Computed values

tetragonal CaCrO<sub>4</sub> (calcium chromate) (I4<sub>1</sub>/amd), at 600 K | r2SCAN | frequency below which heat is carried (50%) 72 cm-1 | frequency below which heat is carried (90%) 194 cm-1
orthorhombic AlPd<sub>2</sub> (Pnma), at 300 K | r2SCAN | frequency below which heat is carried (50%) 60 cm-1 | frequency below which heat is carried (90%) 139 cm-1
monoclinic PtCu<sub>4</sub>O<sub>5</sub> (P2/m), at 600 K | r2SCAN | frequency below which heat is carried (50%) 68 cm-1 | frequency below which heat is carried (90%) 171 cm-1
orthorhombic AlNaK<sub>2</sub>As<sub>2</sub> (Ibam), at 300 K | r2SCAN+rVV10 | frequency below which heat is carried (50%) 50 cm-1 | frequency below which heat is carried (90%) 150 cm-1
monoclinic SrSO<sub>3</sub> (strontium sulfite) (P2<sub>1</sub>/m), at 300 K | r2SCAN | frequency below which heat is carried (50%) 72 cm-1 | frequency below which heat is carried (90%) 184 cm-1
orthorhombic AlZr<sub>3</sub>N (Cmcm), at 300 K | r2SCAN | frequency below which heat is carried (50%) 85 cm-1 | frequency below which heat is carried (90%) 167 cm-1
hollandite Ru<sub>6</sub>BaO<sub>12</sub> (P4/n), at 600 K | r2SCAN | frequency below which heat is carried (50%) 57 cm-1 | frequency below which heat is carried (90%) 220 cm-1
rhombohedral RhFe<sub>3</sub>Zn<sub>2</sub>O<sub>8</sub> (R-3m), at 600 K | r2SCAN+U | frequency below which heat is carried (50%) 65 cm-1 | frequency below which heat is carried (90%) 175 cm-1
Bi2PdO4 (P4/ncc), at 600 K | r2SCAN | frequency below which heat is carried (50%) 35 cm-1 | frequency below which heat is carried (90%) 133 cm-1
tetragonal Al<sub>3</sub>AgAs<sub>2</sub>Te<sub>2</sub> (P-4m2), at 300 K | r2SCAN+rVV10 | frequency below which heat is carried (50%) 63 cm-1 | frequency below which heat is carried (90%) 183 cm-1
tetragonal Sr<sub>2</sub>TeF<sub>2</sub> (I4/mmm), at 600 K | r2SCAN | frequency below which heat is carried (50%) 59 cm-1 | frequency below which heat is carried (90%) 166 cm-1
monoclinic MnYTe<sub>3</sub> (P2<sub>1</sub>/m), at 300 K | r2SCAN+rVV10 | frequency below which heat is carried (50%) 35 cm-1 | frequency below which heat is carried (90%) 89 cm-1
tetragonal Ca<sub>4</sub>SbAsO (I4mm), at 300 K | r2SCAN | frequency below which heat is carried (50%) 57 cm-1 | frequency below which heat is carried (90%) 204 cm-1
cubic W<sub>7</sub>Ti (Im-3m), at 600 K | r2SCAN | frequency below which heat is carried (50%) 102 cm-1 | frequency below which heat is carried (90%) 166 cm-1
trigonal NiLaIO<sub>6</sub> (P312), at 600 K | r2SCAN | frequency below which heat is carried (50%) 67 cm-1 | frequency below which heat is carried (90%) 208 cm-1
AgCu2SbS4 (I-42m), at 300 K | r2SCAN | frequency below which heat is carried (50%) 29 cm-1 | frequency below which heat is carried (90%) 91 cm-1
monoclinic SnHfSr<sub>2</sub>O<sub>6</sub> (P2<sub>1</sub>/c), at 300 K | r2SCAN | frequency below which heat is carried (50%) 66 cm-1 | frequency below which heat is carried (90%) 250 cm-1
pyrochlore yttrium ruthenate, at 600 K | r2SCAN | frequency below which heat is carried (50%) 59 cm-1 | frequency below which heat is carried (90%) 189 cm-1
tetragonal Ga<sub>3</sub>CuAs<sub>2</sub>Se<sub>2</sub> (P-4m2), at 600 K | r2SCAN | frequency below which heat is carried (50%) 38 cm-1 | frequency below which heat is carried (90%) 96 cm-1
triclinic IrSi<sub>3</sub>As<sub>2</sub> (P1), at 600 K | r2SCAN | frequency below which heat is carried (50%) 62 cm-1 | frequency below which heat is carried (90%) 108 cm-1
monoclinic WCa<sub>2</sub>O<sub>5</sub> (C2), at 300 K | r2SCAN | frequency below which heat is carried (50%) 54 cm-1 | frequency below which heat is carried (90%) 234 cm-1
tetragonal GeSi<sub>2</sub>As<sub>4</sub> (I-42m), at 300 K | r2SCAN | frequency below which heat is carried (50%) 57 cm-1 | frequency below which heat is carried (90%) 120 cm-1
rhombohedral Ga<sub>2</sub>LiKCs<sub>4</sub>F<sub>12</sub> (R-3m), at 300 K | r2SCAN | frequency below which heat is carried (50%) 33 cm-1 | frequency below which heat is carried (90%) 89 cm-1
K2ZrF6 (C2/c), at 300 K | r2SCAN | frequency below which heat is carried (50%) 55 cm-1 | frequency below which heat is carried (90%) 419 cm-1